Relaxed structures from a DFT study of interstitial Mo in In4AsP3 (P-43m)

They can include metastable forms and reference structures, such as a clean host or a free molecule. Learned potentials proposed many of the starting structures, and made any amorphous part.

A periodic cell (As6In24MoP18, atomic moments summing to 3 μB), relaxed in r2SCAN+rVV10 with forces of up to 0.10 eV/Å left:
49
Lattice="-5.9341 -5.9341 5.9341 -5.9341 5.9341 5.9341 -5.9341 0 -11.8683" pbc="T T T"
In -7.448 1.472 -7.444
P -8.872 -3.003 -6.007
P -8.916 2.946 -5.986
As -11.864 -5.924 -5.934
As -11.854 -0.025 -5.926
As -5.967 -0.027 -5.907
In -10.366 1.533 -4.452
In -10.435 -4.373 -4.393
In -4.438 1.47 -4.415
In -7.513 -1.455 -4.33
P -2.947 -0.01 -2.975
P -11.844 2.99 -2.997
P -11.917 -2.947 -2.944
P -8.932 0.074 -2.935
In -13.353 1.492 -1.616
In -10.347 -1.513 -1.523
In -4.376 -1.506 -1.485
In -7.414 1.527 -1.499
In -10.37 4.429 -1.486
In -7.518 -4.327 -1.446
As -11.868 -0.002 0.01
As -5.937 -0.023 -0.005
P -8.859 2.99 -0.019
P -8.941 -2.93 0.072
In -13.38 -1.627 1.499
In -7.413 -1.517 1.54
In -10.239 1.5 1.496
In -4.431 1.5 1.494
In -7.413 4.438 1.503
Mo -13.474 1.62 1.641
P -14.822 -0.065 2.928
P -2.966 -0.01 2.941
P -11.833 -2.986 2.974
P -5.918 -2.996 2.964
P -8.86 -0.017 2.988
P -11.763 2.945 2.954
P -5.924 2.964 2.96
In -7.443 -4.431 4.42
In -10.371 -1.486 4.423
In -4.424 -1.508 4.4
In -7.411 1.501 4.433
P -8.918 -2.975 5.911
As -11.898 0.029 5.897
P -8.876 2.943 5.942
In -7.466 -1.525 7.416
In -10.367 1.491 7.417
In -7.437 4.43 7.427
P -8.912 -0.021 8.864
In -10.365 -1.492 10.349

A periodic cell (As6In24MoP18, charge -1, atomic moments summing to 2.3 μB), relaxed in r2SCAN+rVV10 with forces of up to 0.20 eV/Å left:
49
Lattice="-5.9341 -5.9341 5.9341 -5.9341 5.9341 5.9341 -5.9341 0 -11.8683" pbc="T T T"
In -7.478 -1.495 -10.292
In -7.495 1.561 -7.498
In -10.358 -1.527 -7.365
As -5.857 0.123 -6.077
P -8.855 -3.009 -5.912
As -11.871 0.028 -5.904
P -8.917 2.969 -5.945
In -10.614 -4.49 -4.517
In -7.389 -1.219 -4.526
In -10.401 1.589 -4.404
P -5.816 -2.784 -3.125
P -11.962 -2.942 -3.038
P -8.908 0.108 -2.984
P -14.858 0.028 -2.908
P -3.043 0.017 -2.92
P -11.893 3.003 -2.92
In -9.601 -2.261 -2.207
In -7.461 1.558 -1.492
In -10.296 4.411 -1.5
In -4.438 -1.534 -1.418
In -13.281 1.435 -1.427
In -7.398 -4.383 -1.181
As -11.625 -0.208 -0.236
As -5.98 0.01 0.009
P -8.893 2.972 0.042
P -8.927 -2.895 0.209
In -13.307 -1.428 1.364
In -10.442 1.451 1.416
In -4.472 1.51 1.509
In -10.427 -4.39 1.575
In -7.477 -1.4 1.621
In -7.509 4.436 1.591
Mo -13.762 1.932 2.154
P -14.949 -0.102 2.796
P -11.934 -2.91 2.982
P -5.974 -2.925 3.023
P -3.029 0.005 2.987
P -8.968 0.08 3.041
P -5.975 2.952 2.986
In -7.515 -4.396 4.42
In -10.395 -1.503 4.436
In -4.431 4.39 4.408
In -7.466 1.529 4.482
As -6.058 5.847 5.83
P -8.939 -2.943 5.957
P -8.918 2.953 6.019
As -11.83 -0.059 6.073
In -7.506 -1.434 7.441
In -10.387 1.531 7.541

A periodic cell (As6In24MoP18, charge +1, atomic moments summing to 0.8 μB), relaxed in r2SCAN+rVV10 with forces of up to 0.24 eV/Å left:
49
Lattice="-5.9341 -5.9341 5.9341 -5.9341 5.9341 5.9341 -5.9341 0 -11.8683" pbc="T T T"
In -7.518 1.425 -7.46
P -8.744 -2.992 -6.038
As -5.897 0.029 -5.961
P -8.921 2.924 -5.996
As -11.874 -0.02 -5.897
As -11.84 -5.839 -5.843
In -10.322 1.493 -4.453
In -7.434 -1.393 -4.416
In -10.504 -4.231 -4.214
P -11.815 2.983 -3.064
P -2.954 -0.11 -2.954
P -5.821 2.883 -2.981
P -8.903 0.018 -2.937
P -12.042 -2.85 -2.85
In -13.302 1.496 -1.686
In -4.498 -1.573 -1.512
In -16.313 -1.443 -1.454
In -10.409 -1.44 -1.46
In -7.377 1.504 -1.537
In -10.385 4.414 -1.533
In -7.607 -4.254 -1.444
P -8.781 3.028 -0.099
As -5.939 -0.024 0.01
P -8.958 -2.858 0.108
As -11.897 0.121 0.09
In -13.255 -1.749 1.419
In -10.063 1.51 1.438
In -10.27 -4.505 1.53
In -1.519 -1.495 1.462
In -4.417 1.49 1.529
In -7.357 4.449 1.478
In -7.381 -1.51 1.584
Mo -13.745 1.609 1.727
P -11.805 2.808 2.753
P -14.659 -0.245 2.884
P -5.95 -3.051 2.988
P -3.012 -0.092 2.97
P -8.82 -0.012 3.016
P -5.895 2.993 2.979
In -10.402 -1.46 4.413
In -7.385 1.53 4.439
In -7.495 -4.472 4.456
In -4.509 -1.567 4.454
P -8.961 -2.968 5.913
As -11.916 0.1 5.866
P -8.903 2.953 5.907
In -7.54 -1.495 7.408
In -10.362 1.51 7.412
P -8.944 0.006 8.885

A periodic cell (As6In24MoP18, charge +3, atomic moments summing to 2.4 μB), relaxed in r2SCAN+rVV10:
49
Lattice="-5.9341 -5.9341 5.9341 -5.9341 5.9341 5.9341 -5.9341 0 -11.8683" pbc="T T T"
In -7.504 1.509 -7.439
P -8.871 -3.014 -5.883
As -11.876 -0.017 -5.882
As -5.935 0.067 -5.947
P -8.942 2.973 -5.95
In -10.597 -4.379 -4.413
In -7.462 -1.326 -4.406
In -10.372 1.522 -4.44
P -2.975 -0.015 -2.991
P -11.852 3.015 -3.013
P -11.946 -2.903 -2.903
P -8.931 0.071 -2.927
In -13.382 1.535 -1.665
In -10.327 -1.506 -1.532
In -7.408 1.519 -1.491
In -10.432 4.414 -1.454
In -4.352 -1.457 -1.44
In -7.466 -4.385 -1.3
As -5.95 -0.021 0.004
As -0.052 -0.012 -0.024
As -11.892 0.069 0.042
P -8.85 3.023 -0.035
P -8.948 -2.905 0.072
In -10.37 -4.421 1.543
In -13.378 -1.643 1.511
In -1.55 -1.498 1.488
In -10.164 1.537 1.52
In -4.44 1.497 1.514
In -7.409 4.433 1.534
In -7.415 -1.496 1.554
Mo -13.44 1.537 1.554
P -14.81 0.056 2.932
P -11.919 2.904 2.916
P -11.845 -2.965 2.998
P -5.947 -3.005 2.987
P -8.859 -0.004 3.011
P -2.976 -0.021 2.974
P -5.929 2.961 2.975
In -7.497 -4.422 4.435
In -10.354 -1.49 4.436
In -4.521 -1.456 4.379
In -7.396 1.508 4.448
P -8.934 -2.973 5.94
P -8.903 2.93 5.93
As -11.849 -0.008 5.959
In -7.502 -1.504 7.433
In -10.371 1.52 7.449
P -8.937 -0.003 8.892
In -10.382 -1.493 10.356

A periodic cell (As6In24MoP18, charge -1, net moment 3 μB), relaxed in HSE06 with forces of up to 0.17 eV/Å left:
49
Lattice="-5.9341 -5.9341 5.9341 -5.9341 5.9341 5.9341 -5.9341 0 -11.8683" pbc="T T T"
In -7.466 1.472 -7.469
In -10.362 -1.549 -7.428
P -8.77 -2.92 -6.034
As -5.901 0.027 -5.962
P -8.908 2.934 -5.987
As -11.826 -5.876 -5.874
As -11.86 -0.016 -5.931
In -10.347 1.518 -4.451
In -7.434 -1.391 -4.425
In -13.356 4.434 -4.441
In -10.358 -4.353 -4.271
P -8.909 0.04 -2.957
P -5.877 2.919 -2.967
P -11.85 2.951 -3.013
P -11.966 -2.924 -2.949
P -2.936 -0.038 -2.945
In -13.343 1.495 -1.586
In -7.602 -4.334 -1.507
In -4.432 -1.551 -1.504
In -16.311 -1.478 -1.483
In -10.348 -1.537 -1.536
In -7.416 1.52 -1.514
In -10.377 4.377 -1.498
As -11.873 -0.013 0.01
As -5.929 -0.01 -0.007
P -8.859 2.958 -0.019
P -8.931 -2.913 0.094
In -10.321 -4.468 1.532
In -13.358 -1.643 1.499
In -7.418 -1.494 1.545
In -10.276 1.498 1.478
In -4.419 1.506 1.499
In -7.415 4.441 1.48
Mo -13.611 1.641 1.716
P -2.987 -0.034 2.946
P -11.78 2.984 2.857
P -5.929 -2.992 2.965
P -14.797 -0.241 2.986
P -8.881 -0.001 2.992
P -5.92 2.979 2.959
In -7.428 -4.445 4.443
In -10.391 -1.479 4.424
In -7.414 1.513 4.43
P -8.92 -2.961 5.908
As -11.924 0.064 5.872
P -8.879 2.95 5.939
In -7.49 -1.493 7.422
In -10.381 1.494 7.41
P -8.936 0.001 8.887

A periodic cell (As6In24MoP18, charge +5, net moment 1 μB), relaxed in HSE06:
49
Lattice="-5.9341 -5.9341 5.9341 -5.9341 5.9341 5.9341 -5.9341 0 -11.8683" pbc="T T T"
In -7.526 1.508 -7.43
As -5.914 0.08 -5.965
As -11.883 -0.016 -5.879
P -8.961 2.973 -5.946
P -8.822 -3.067 -5.798
In -10.657 -4.401 -4.399
In -7.445 -1.279 -4.397
In -10.379 1.511 -4.447
P -2.961 0.001 -2.993
P -11.859 3.007 -3.018
P -11.993 -2.9 -2.905
P -8.948 0.075 -2.912
In -13.383 1.503 -1.708
In -10.273 -1.616 -1.614
In -7.391 1.508 -1.493
In -4.265 -1.377 -1.359
In -7.448 -4.375 -1.261
In -10.495 4.274 -1.349
As -5.954 -0.016 0.012
As -0.066 -0.014 -0.037
P -8.801 3.014 -0.014
P -8.96 -2.904 0.085
As -11.921 0.113 0.101
In -13.371 -1.704 1.5
In -1.555 -1.489 1.488
Mo -13.426 1.495 1.507
In -10.106 1.516 1.52
In -4.442 1.524 1.505
In -10.369 -4.425 1.561
In -7.418 -1.488 1.553
In -7.388 4.451 1.558
P -11.984 2.843 2.837
P -14.767 0.137 2.874
P -11.84 -2.961 3.007
P -5.96 -3.008 2.973
P -8.847 -0.007 3.028
P -2.97 0.002 2.957
P -5.918 2.969 2.98
In -4.6 -1.364 4.276
In -7.5 -4.398 4.439
In -10.348 -1.48 4.436
In -7.385 1.524 4.443
P -8.942 -2.961 5.933
P -8.886 2.923 5.939
As -11.836 -0.005 5.962
In -7.524 -1.491 7.415
In -10.373 1.542 7.443
P -8.962 -0.001 8.886
In -10.391 -1.486 10.36

A periodic cell (As6In24MoP18, charge +2, net moment 4 μB), relaxed in HSE06:
49
Lattice="-5.9341 -5.9341 5.9341 -5.9341 5.9341 5.9341 -5.9341 0 -11.8683" pbc="T T T"
P -8.95 0.003 -8.82
In -10.393 -1.568 -7.395
In -7.494 1.546 -7.393
As -5.939 -0.009 -5.986
P -8.901 -3.132 -5.936
As -11.862 -0.006 -5.883
P -8.9 3.162 -5.937
In -7.41 -1.57 -4.474
In -10.304 1.545 -4.476
In -10.607 -4.294 -4.301
In -13.433 -1.433 -4.342
P -11.785 3.092 -3.103
P -8.851 0.002 -3.048
P -2.962 -0.022 -2.954
P -5.789 2.855 -2.882
P -11.946 -2.848 -2.839
P -14.888 0.027 -2.769
In -13.122 1.651 -1.637
In -10.301 4.502 -1.591
In -10.248 -1.468 -1.509
In -4.423 -1.525 -1.499
In -7.435 1.464 -1.507
P -8.9 2.99 -0.082
P -8.864 -3.002 -0.037
Mo -14.827 0.005 -0.007
As -11.789 0.022 -0.018
As -5.933 -0.028 -0.001
As -0.082 0.023 0.015
In -10.307 -4.492 1.456
In -7.443 -1.524 1.497
In -1.623 -1.466 1.506
In -10.299 1.549 1.5
In -4.431 1.465 1.507
In -7.484 4.447 1.452
In -13.08 -1.625 1.616
P -14.779 0.026 2.77
P -6.076 2.855 2.881
P -11.826 2.973 2.937
P -5.974 -2.96 2.996
P -8.906 -0.022 2.951
In -4.725 4.311 4.321
In -7.503 -4.385 4.431
In -13.328 1.514 4.357
In -10.316 -1.487 4.482
In -7.495 1.442 4.476
As -11.868 0.01 5.933
P -8.9 -2.945 6.014
P -8.938 2.93 5.971
In -10.407 1.512 7.512

A periodic cell (As6In24MoP18), relaxed in HSE06 with forces of up to 0.10 eV/Å left:
49
Lattice="-5.9341 -5.9341 5.9341 -5.9341 5.9341 5.9341 -5.9341 0 -11.8683" pbc="T T T"
In -10.32 -1.565 -7.393
In -7.459 1.403 -7.434
P -8.752 -3.158 -6.101
P -8.906 2.92 -6.023
As -11.816 -5.855 -5.885
As -11.843 -0.038 -5.922
As -6.028 -0.093 -5.839
In -10.367 1.557 -4.476
In -4.438 1.405 -4.404
In -10.431 -4.256 -4.274
In -7.664 -1.464 -4.184
P -2.945 -0.056 -2.958
P -11.812 3.04 -3.044
P -11.995 -2.905 -2.882
P -9.008 0.155 -2.852
In -13.296 1.45 -1.754
In -4.456 -1.562 -1.543
In -16.291 -1.456 -1.497
In -7.381 1.554 -1.49
In -10.375 4.495 -1.495
In -7.634 -4.202 -1.429
In -10.426 -1.461 -1.45
P -8.82 3.04 -0.062
As -5.934 -0.039 -0.012
As -11.929 0.09 0.061
P -9.005 -2.871 0.16
In -13.326 -1.697 1.445
In -1.499 -1.481 1.445
In -10.101 1.441 1.419
In -4.42 1.484 1.5
In -7.378 4.457 1.491
In -7.361 -1.538 1.58
Mo -13.651 1.798 1.818
P -14.715 -0.143 2.826
P -11.663 2.776 2.819
P -2.979 -0.058 2.948
P -11.796 -3.015 2.962
P -5.873 -3.024 2.989
P -8.801 -0.043 3.002
P -5.897 2.981 2.959
In -7.438 -4.455 4.422
In -10.394 -1.452 4.412
In -7.381 1.512 4.429
As -11.947 0.093 5.848
P -8.942 -2.989 5.879
P -8.881 2.956 5.9
In -7.495 -1.549 7.376
In -10.362 1.491 7.375
P -8.924 -0.046 8.803

A periodic cell (As6In24MoP18, net moment 2 μB), relaxed in HSE06 with forces of up to 0.12 eV/Å left:
49
Lattice="-5.9341 -5.9341 5.9341 -5.9341 5.9341 5.9341 -5.9341 0 -11.8683" pbc="T T T"
In -7.431 1.467 -7.488
In -10.284 -1.574 -7.387
P -8.902 2.922 -6.019
P -8.759 -3.133 -5.947
As -11.826 -0.034 -5.936
As -6.005 -0.032 -5.911
In -10.366 1.55 -4.461
In -10.475 -4.43 -4.43
In -4.488 1.454 -4.393
In -13.354 4.436 -4.446
In -7.552 -1.443 -4.288
P -11.902 -2.945 -2.981
P -2.978 -0.018 -2.966
P -11.817 3.021 -2.996
P -8.962 0.102 -2.914
In -13.333 1.467 -1.678
In -10.358 -1.517 -1.514
In -4.379 -1.539 -1.465
In -7.394 1.524 -1.51
In -7.579 -4.245 -1.359
In -10.346 4.444 -1.444
As -11.887 0.025 -0.014
As -5.935 -0.033 -0.006
P -8.82 2.984 -0.035
P -8.994 -2.88 0.172
In -13.389 -1.6 1.436
In -10.204 1.469 1.437
In -4.427 1.482 1.498
In -7.422 4.445 1.517
In -7.396 -1.496 1.589
Mo -13.439 1.675 1.95
P -14.931 -0.116 2.793
P -11.634 3.048 2.768
P -11.869 -2.957 2.959
P -5.888 -2.985 2.993
P -8.867 -0.008 3.007
P -2.968 -0.042 2.953
P -5.923 2.959 2.95
In -7.475 -4.414 4.387
In -10.41 -1.463 4.424
In -7.394 1.497 4.435
As -5.965 -5.931 5.867
P -8.942 -2.972 5.897
As -11.929 0.06 5.912
P -8.857 2.931 5.95
In -7.462 -1.531 7.38
In -10.369 1.494 7.42
P -8.915 -0.044 8.828
In -10.355 -1.507 10.334

A periodic cell (As6In24MoP18, net moment 4 μB), relaxed in HSE06 with forces of up to 0.16 eV/Å left:
49
Lattice="-5.9341 -5.9341 5.9341 -5.9341 5.9341 5.9341 -5.9341 0 -11.8683" pbc="T T T"
In -7.454 1.5 -7.515
In -10.335 -1.513 -7.435
As -5.915 0.047 -6.003
P -8.924 2.903 -6.002
P -8.876 -2.996 -5.912
As -11.853 -0.012 -5.935
In -10.479 -4.467 -4.458
In -7.402 -1.382 -4.456
In -10.365 1.503 -4.427
In -4.438 1.485 -4.395
In -13.359 4.402 -4.425
P -11.885 -2.945 -2.99
P -8.9 0.015 -2.964
P -2.969 -0.01 -2.959
P -11.861 2.953 -2.959
P -5.928 2.959 -2.969
In -10.327 -1.538 -1.525
In -13.368 1.482 -1.535
In -7.408 1.495 -1.525
In -10.349 4.398 -1.49
In -7.512 -4.323 -1.382
In -4.39 -1.514 -1.45
As -11.86 -0.014 0.012
As -5.937 -0.011 0.006
P -8.832 2.97 -0.045
P -8.939 -2.904 0.123
In -13.403 -1.631 1.451
In -10.243 1.525 1.467
In -4.427 1.507 1.487
In -7.435 4.435 1.516
In -7.416 -1.481 1.571
Mo -13.418 1.592 1.899
P -14.942 -0.154 2.821
P -11.686 3.103 2.828
P -2.968 -0.024 2.93
P -5.91 -2.972 2.981
P -8.892 0.011 2.996
P -5.935 2.954 2.955
In -7.471 -4.402 4.399
In -10.402 -1.468 4.423
In -7.419 1.505 4.436
In -4.435 4.413 4.41
P -8.927 -2.949 5.913
As -11.9 0.033 5.943
As -5.989 5.912 5.873
P -8.877 2.934 5.956
In -7.457 -1.501 7.416
In -10.361 1.493 7.448
P -8.911 -0.019 8.898

A periodic cell (As6In24MoP18, charge +1, net moment 3 μB), relaxed in HSE06:
49
Lattice="-5.9341 -5.9341 5.9341 -5.9341 5.9341 5.9341 -5.9341 0 -11.8683" pbc="T T T"
P -8.918 0.021 -8.859
In -7.5 1.577 -7.392
As -5.942 0.014 -5.977
P -8.898 -2.995 -5.943
As -11.858 0.017 -5.89
P -8.9 3.198 -5.941
In -10.293 1.579 -4.481
In -10.49 -4.279 -4.353
In -13.409 -1.451 -4.361
In -7.415 -1.516 -4.444
P -11.818 3.046 -3.058
P -8.881 0.019 -3.013
P -2.954 -0.024 -2.957
P -11.911 -2.891 -2.885
P -5.802 2.841 -2.869
P -14.876 -0.02 -2.803
In -13.232 1.662 -1.582
In -10.328 4.479 -1.568
In -10.3 -1.465 -1.495
In -4.424 -1.532 -1.509
In -7.454 1.464 -1.481
P -8.873 -2.988 -0.03
Mo -14.841 -0.027 -0.008
As -11.86 -0.002 0.001
As -5.934 -0.039 -0.002
As -0.007 -0.004 -0.004
P -8.92 2.977 -0.05
In -7.478 4.442 1.449
In -10.304 -4.484 1.463
In -7.442 -1.53 1.509
In -1.568 -1.466 1.493
In -10.343 1.518 1.494
In -4.411 1.464 1.476
In -13.124 -1.626 1.665
P -14.792 -0.02 2.816
P -6.068 2.837 2.861
P -11.849 2.97 2.944
P -5.953 -2.963 2.991
P -8.916 -0.025 2.955
In -4.689 4.301 4.269
In -7.458 -4.416 4.44
In -4.454 -1.51 4.441
In -13.363 1.5 4.361
In -10.326 -1.494 4.484
In -7.496 1.447 4.469
As -11.865 0.021 5.936
P -8.879 -2.954 5.983
P -8.927 2.942 5.963
In -10.367 1.5 7.516

A periodic cell (As6In24MoP18, charge +1, net moment 1 μB), relaxed in HSE06 with forces of up to 0.12 eV/Å left:
49
Lattice="-5.9341 -5.9341 5.9341 -5.9341 5.9341 5.9341 -5.9341 0 -11.8683" pbc="T T T"
P -8.893 0.012 -8.874
In -7.49 1.565 -7.387
As -5.938 0.014 -5.953
P -8.937 3.151 -5.978
P -8.91 -3.005 -5.943
As -11.87 0.013 -5.904
In -10.31 1.568 -4.489
In -7.429 -1.524 -4.447
In -13.419 -1.44 -4.353
In -10.442 -4.287 -4.314
P -5.925 -2.952 -2.973
P -8.902 0.009 -3.012
P -11.812 3.032 -3.045
P -11.927 -2.903 -2.899
P -2.926 -0.002 -2.934
P -5.862 2.878 -2.904
P -14.897 -0.023 -2.788
In -13.246 1.653 -1.575
In -7.415 -4.424 -1.536
In -10.332 -1.488 -1.513
In -4.414 -1.518 -1.504
In -7.466 1.473 -1.496
In -10.343 4.476 -1.547
P -8.891 -2.978 -0.018
As -17.679 -0.029 -0.018
Mo -14.827 -0.032 -0.009
As -11.879 0.005 -0.024
As -5.938 -0.026 -0.013
P -8.938 2.966 -0.037
In -10.315 -4.467 1.492
In -7.453 -1.509 1.503
In -1.499 -1.464 1.491
In -10.387 1.527 1.505
In -4.397 1.46 1.466
In -7.488 4.443 1.45
In -13.206 -1.573 1.63
P -6.076 2.821 2.833
P -14.805 0.011 2.899
P -8.943 -0.015 2.95
P -5.945 -2.941 2.97
In -4.654 4.239 4.237
In -4.443 -1.508 4.437
In -7.379 -4.416 4.45
In -10.335 -1.517 4.465
In -7.503 1.453 4.458
As -11.846 0.012 5.949
P -8.857 -2.965 5.968
P -8.903 2.961 5.968
In -10.355 1.507 7.52

A periodic cell (As6In24MoP18, charge +4, net moment 2 μB), relaxed in DD-RSH-CAM:
49
Lattice="-5.9341 -5.9341 5.9341 -5.9341 5.9341 5.9341 -5.9341 0 -11.8683" pbc="T T T"
In -7.509 1.506 -7.438
As -5.894 0.076 -5.982
P -8.952 2.962 -5.952
As -11.867 -0.027 -5.895
P -8.818 -3.035 -5.825
In -10.621 -4.384 -4.396
In -7.446 -1.271 -4.416
In -10.38 1.512 -4.447
P -2.977 -0.014 -2.987
P -11.857 3.02 -3.035
P -11.981 -2.89 -2.909
P -8.949 0.078 -2.911
P -5.92 2.961 -2.921
In -13.373 1.52 -1.701
In -10.301 -1.572 -1.572
In -7.409 1.508 -1.477
In -4.329 -1.444 -1.417
In -10.434 4.335 -1.434
In -7.485 -4.386 -1.261
As -5.95 -0.027 0.007
As -0.051 0 -0.035
P -8.827 3.022 -0.012
P -8.961 -2.886 0.103
As -11.922 0.085 0.062
In -13.368 -1.689 1.497
In -1.553 -1.481 1.477
Mo -13.402 1.505 1.528
In -10.152 1.523 1.516
In -4.441 1.504 1.512
In -10.372 -4.423 1.559
In -7.415 -1.478 1.57
In -7.396 4.442 1.556
P -14.784 0.113 2.91
P -11.979 2.894 2.88
P -5.954 -3.006 2.987
P -8.867 0.002 3.027
P -2.972 -0.013 2.969
P -5.917 2.962 2.982
In -4.527 -1.443 4.342
In -7.507 -4.411 4.435
In -10.362 -1.489 4.439
In -7.389 1.516 4.447
P -8.944 -2.969 5.938
P -8.895 2.927 5.933
As -11.847 -0.004 5.965
In -7.518 -1.488 7.412
In -10.375 1.537 7.446
P -8.951 0.003 8.882
In -10.379 -1.488 10.359

A periodic cell (As6In24MoP18, charge +3, net moment 3 μB), relaxed in DD-RSH-CAM:
49
Lattice="-5.9341 -5.9341 5.9341 -5.9341 5.9341 5.9341 -5.9341 0 -11.8683" pbc="T T T"
In -7.452 1.491 -7.448
P -8.943 -2.969 -5.957
P -8.945 2.913 -5.962
As -5.949 -0.024 -5.929
In -10.464 -4.424 -4.514
In -10.439 1.489 -4.478
In -7.513 -1.489 -4.415
P -2.863 0.131 -3.15
P -8.965 0.022 -3.01
P -11.971 2.944 -3.048
P -5.964 2.947 -2.966
P -11.854 -2.99 -2.945
P -14.735 -0.151 -2.854
P -6.015 -2.94 -2.8
In -4.276 -1.264 -1.725
In -10.343 -1.481 -1.531
In -13.363 1.515 -1.475
In -7.505 1.467 -1.548
In -10.472 4.351 -1.534
As -0.096 -0.019 -0.081
Mo -5.958 -2.963 -0.049
P -8.762 -2.944 -0.042
As -5.975 -0.111 -0.03
As -11.863 -0.014 0.025
P -8.943 2.952 -0.026
In -10.389 -4.365 1.427
In -13.393 -1.58 1.443
In -7.444 4.409 1.418
In -1.617 -1.486 1.476
In -4.453 1.468 1.493
In -10.454 1.583 1.528
In -7.653 -1.294 1.667
P -5.92 -2.936 2.755
P -15.02 -0.153 2.798
P -5.992 2.949 2.912
P -2.99 0.023 2.953
P -9.075 0.114 3.077
In -13.641 1.298 4.204
In -7.426 -4.346 4.353
In -4.433 -1.485 4.371
In -7.508 1.569 4.447
In -4.493 4.355 4.436
In -10.434 -1.527 4.451
P -8.944 -2.987 5.903
As -6.008 -0.021 5.872
As -11.908 0.136 5.894
P -9.14 2.987 5.914
In -7.417 -1.584 7.41
In -10.205 1.281 7.614

A periodic cell (As6In24MoP18, charge +2, net moment 2 μB), relaxed in DD-RSH-CAM:
49
Lattice="-5.9341 -5.9341 5.9341 -5.9341 5.9341 5.9341 -5.9341 0 -11.8683" pbc="T T T"
P -8.882 0.014 -8.874
In -7.498 1.567 -7.381
As -5.946 0.018 -5.953
P -8.901 -3.007 -5.937
As -11.855 0.021 -5.915
P -8.898 3.203 -5.937
In -10.3 1.569 -4.49
In -7.429 -1.51 -4.423
In -13.402 -1.44 -4.381
In -10.472 -4.241 -4.307
P -11.786 3.056 -3.065
P -5.93 -2.943 -2.966
P -8.918 0.014 -2.997
P -11.946 -2.88 -2.874
P -2.914 -0.017 -2.928
P -14.88 -0.01 -2.812
P -5.797 2.807 -2.826
In -7.433 -4.415 -1.553
In -13.262 1.702 -1.629
In -10.333 4.493 -1.552
In -10.359 -1.462 -1.483
In -4.407 -1.522 -1.501
In -7.48 1.451 -1.46
P -8.908 -2.976 -0.026
As -17.679 -0.014 -0.013
Mo -14.83 -0.027 -0.006
As -11.99 -0.013 0.009
As -5.934 -0.043 -0.001
P -8.959 2.964 -0.037
In -7.489 4.434 1.449
In -10.291 -4.492 1.492
In -7.46 -1.52 1.502
In -1.508 -1.462 1.481
In -10.421 1.527 1.498
In -4.386 1.452 1.458
In -13.144 -1.681 1.722
P -14.789 -0.01 2.812
P -6.07 2.807 2.823
P -8.955 -0.016 2.927
P -5.936 -2.942 2.966
In -4.657 4.249 4.213
In -7.38 -4.408 4.434
In -4.439 -1.506 4.422
In -7.509 1.442 4.441
In -10.312 -1.502 4.485
As -11.868 0.013 5.932
P -8.842 -2.969 5.97
P -8.892 2.956 5.96
In -10.369 1.517 7.487

A periodic cell (As6In24MoP18, charge +1, net moment 1 μB), relaxed in DD-RSH-CAM:
49
Lattice="-5.9341 -5.9341 5.9341 -5.9341 5.9341 5.9341 -5.9341 0 -11.8683" pbc="T T T"
P -8.893 -0.004 -8.887
In -7.478 1.52 -7.396
As -5.92 -0.007 -5.956
P -8.912 3.077 -5.953
P -8.907 -3.009 -5.944
As -11.891 -0.009 -5.902
In -10.321 1.521 -4.48
In -7.431 -1.524 -4.444
In -10.467 -4.254 -4.319
In -13.451 -1.438 -4.339
P -11.786 3.05 -3.066
P -5.922 -2.943 -2.971
P -8.904 -0.006 -2.994
P -11.947 -2.889 -2.881
P -2.924 -0.002 -2.93
P -5.846 2.869 -2.891
P -14.89 0.013 -2.768
In -7.427 -4.42 -1.556
In -13.236 1.694 -1.595
In -10.304 4.486 -1.57
In -10.351 -1.481 -1.482
In -4.407 -1.517 -1.501
In -7.466 1.469 -1.491
P -8.894 -2.982 -0.021
As -17.697 0.003 -0.011
Mo -14.829 -0.013 -0.012
As -11.919 0.019 -0.017
As -5.936 -0.028 -0.007
P -8.925 2.975 -0.037
In -10.308 -4.475 1.493
In -7.458 -1.512 1.501
In -1.499 -1.466 1.467
In -10.396 1.536 1.49
In -4.399 1.464 1.473
In -7.475 4.449 1.459
In -13.213 -1.64 1.608
P -14.797 0.022 2.833
P -8.945 -0.009 2.934
P -6.055 2.841 2.855
P -5.946 -2.939 2.972
In -4.617 4.23 4.297
In -4.442 -1.511 4.437
In -7.5 1.45 4.447
In -7.391 -4.403 4.454
In -10.337 -1.498 4.465
As -11.856 0.026 5.941
P -8.872 -2.955 5.968
P -8.902 2.953 5.963
In -10.356 1.513 7.517

A periodic cell (As6In24MoP18, net moment 4 μB), relaxed in DD-RSH-CAM with forces of up to 0.21 eV/Å left:
49
Lattice="-5.9341 -5.9341 5.9341 -5.9341 5.9341 5.9341 -5.9341 0 -11.8683" pbc="T T T"
In -7.451 1.478 -7.487
In -10.341 -1.511 -7.443
As -5.921 0.017 -5.967
P -8.926 2.911 -6.005
P -8.88 -2.992 -5.922
As -11.855 -0.018 -5.932
In -10.461 -4.445 -4.411
In -7.422 -1.415 -4.405
In -10.365 1.512 -4.434
In -4.429 1.476 -4.399
In -13.364 4.408 -4.433
P -11.898 -2.947 -2.967
P -8.905 0.032 -2.958
P -2.956 -0.014 -2.964
P -11.858 2.964 -2.97
In -13.365 1.485 -1.554
In -7.563 -4.262 -1.455
In -10.332 -1.526 -1.524
In -4.378 -1.514 -1.461
In -7.406 1.507 -1.518
In -10.35 4.403 -1.491
As -11.859 -0.017 0.015
As -5.935 -0.016 0.002
As -0.035 -0.005 -0.033
P -8.837 2.975 -0.036
P -8.946 -2.893 0.123
In -13.396 -1.655 1.464
In -10.23 1.516 1.482
In -4.429 1.506 1.494
In -7.419 4.452 1.492
In -7.404 -1.492 1.573
Mo -13.434 1.563 1.757
P -14.873 -0.134 2.873
P -2.967 -0.025 2.931
P -11.719 3.018 2.902
P -5.931 2.97 2.949
P -11.841 -2.982 2.968
P -5.906 -2.986 2.983
P -8.876 0.001 2.999
In -7.468 -4.409 4.412
In -10.398 -1.465 4.428
In -7.412 1.512 4.431
P -8.93 -2.951 5.917
As -11.935 0.068 5.879
P -8.879 2.932 5.952
In -7.464 -1.506 7.423
In -10.383 1.484 7.42
P -8.918 -0.008 8.886
In -10.369 -1.504 10.348
